First-principles data

HfCuAl5 intermetallic in P4/mmm, #123, neutral point defect V_Hf, 28-atom cell, from the pure elements; r2SCAN+SOC; formation enthalpy: 1.06 eV
C15 ZrCr2 in Fd-3m, neutral Zr-on-Cr antisite, 24-atom cell, Cr-rich; LDA (remark: doubtful: it includes the strain energy of another functional's geometry); formation enthalpy: 0.79 eV
CN2Tl2 in P-1, #2, neutral point defect N_C (site 2 of 2), 30-atom cell, from the pure elements; HSE06 (remark: doubtful: it includes the strain energy of another functional's geometry); formation enthalpy: 2.44 eV
titanium palladium silicide Ti2PdSi2 in P4/mbm, #127, neutral point defect Pd_Ti, 30-atom cell, from the pure elements; MS-B86bl (remark: doubtful: it includes the strain energy of another functional's geometry); formation enthalpy: 1.03 eV
Sc2Ir3Sn2 intermetallic in R3m, #160, neutral point defect Sc_Sn (7-fold site), 28-atom cell, from the pure elements; MS2 (remark: doubtful: it includes the strain energy of another functional's geometry); formation enthalpy: -0.26 eV
HfCrRuAl intermetallic in F-43m, #216, neutral point defect Hf_Ru, 32-atom cell, from the pure elements; PBEsol (remark: doubtful); formation enthalpy: 2.39 eV
Zr6MnSi2 in P31m, neutral Si vacancy, 27-atom cell, from the pure elements; SevenNet-l3i5 (machine-learned potential); formation enthalpy: 2.95 eV
Ni3CuAl4 intermetallic in Pmmm, #47, neutral point defect V_Al (next to 4 Cu and 4 Ni), 32-atom cell, from the pure elements; PET-OMat-S (machine-learned potential); formation enthalpy: 1.64 eV